Calculated properties

NbZrCSi (P-3m1, no. 164) / r2SCAN+D3(BJ)-ATM / near-Fermi-level density of states (DOS, window half-width ≈ 0.2 eV) 0.378 states/eV per atom
InGaAsBi (P3m1, no. 156) / HSE12s (remark: without LO-TO splitting) / highest optical phonon frequency at Γ 239 cm⁻¹
NiRu2Al3 (P-3m1) / r²SCAN / volumetric mass density 7.435 g/cm3 / average nearest-neighbor distance 2.521 angstrom / a 4.165 angstrom / c lattice constant 5.080 angstrom / mean bond length between the Ru site and its 8 nearest neighbours 2.546 angstrom
In6Ga2Mn (P-62m, no. 189) / HSE06 / E_form 0.06 eV atom⁻¹
TiSi2C3 (P3m1, no. 156), under biaxial strain of +0.5% in the (10-10) plane / HSE06 / theoretical direct gap Eg,dir 2.042 eV
Cu2YLaS4 (P-3m1, no. 164) / HSE06 / theoretical bandgap energy 3.00 eV
PtTi3B4 (Pmmm, no. 47), lattice parameters set to V3PtB4 values / r²SCAN / average nearest-neighbor distance 2.002 angstrom / average distance from the Ti site to the atoms in its nearest-neighbour shell 2.290 angstrom
TiZrHf2Si2 (Fmm2, no. 42) / HSE06 / E_form -0.77 eV atom⁻¹
ordered Mo0.375W0.625 (C2, no. 5), lattice parameters set to Nb3W5 values / rSCAN / near-Fermi-level density of states (DOS, window half-width ≈ 0.2 eV) 0.481 states/eV per atom
La2CCl2 (P-3m1, no. 164), lattice parameters set to Gd2CCl2 values / rVV10 (remark: without LO-TO splitting) / highest optical phonon frequency at Γ 484 cm⁻¹
Ga2InBAs2P2 (Cm, no. 8) / r²SCAN / electron effective mass m* 0.13 m_e
Al2PBi (I-42d, no. 122), -1.5% uniaxial deformation along [001] / r²SCAN / theoretical bandgap energy 1.09 eV
VY2SbO8 (I-4m2, no. 119) / r²SCAN (remark: doubtful) / lattice contribution to the thermal conductivity normal to the c axis at 300 K 3.804 W/mK / directionally averaged lattice thermal conductivity at 300 K without isotope scattering 4.003 W/mK
HgPdZr4 (P4/mmm, no. 123) / r2SCAN+SOC / theoretical bandgap energy 0.00 eV
BiRb2CsF6 (R3, no. 146), under biaxial strain of -0.5% in the (0001) plane / PET-MAD-S 1.6 (machine-learned potential) / cell volume per atom 23.4 Å3/atom
TiSc2Se4 (Cmmm, no. 65) / GGA-PBEsol / longitudinal wave velocity of the polycrystalline aggregate 4.976 km s⁻¹ / vt (polycrystal) 2.919 km s⁻¹ / elastic Debye temperature θD 348.5 K
In2Al2PAsSb2 (Cm, no. 8), -1.5% strain along the [100] axis, no transverse cell relaxation / r2SCAN+SOC / total energy per atom referenced to zero strain 2.288 meV atom⁻¹ / uniaxial stress (+ tensile, − compressive) -1.765 GPa
CuFeSr2O6 (R-3, no. 148), lattice parameters set to Sr2FeAuO6 values / HSE06 / largest local spin magnetic moment μ_spin 2.936 μ_B
HfTiCN (P4mm, no. 99) / r²SCAN / near-Fermi-level density of states (DOS, window half-width ≈ 0.2 eV) 0.243 states/eV per atom
Ga3InTe3Se (P3m1, no. 156) / r2SCAN+D3(BJ) / lowest zone-center optical phonon frequency (negative if imaginary) 16.47 cm⁻¹
CaKRbH4 (I4mm, no. 107) / PBEsol+D3(BJ) / lowest zone-center optical phonon frequency (negative if imaginary) 73.12 cm⁻¹ / direction-averaged optical dielectric constant 3.127 / n∞ (orientational average) 1.768 / extraordinary minus ordinary refractive index -0.012
Cs5HF4 (C2/m, no. 12) / GGA-PBEsol / theoretical bandgap energy 3.44 eV
Sc2HgSe2Te2 (C2, no. 5) / HSE06 / volumetric mass density 4.926 g/cm3 / average nearest-neighbor distance 2.658 angstrom / a 8.676 angstrom / unit-cell parameter b 12.27 angstrom / c lattice constant 6.109 angstrom / lattice parameter β (conventional cell) 133.1 °
RhIrW2 (Pmm2, no. 25) / HSE06 (remark: without LO-TO splitting) / highest optical phonon frequency at Γ 214 cm⁻¹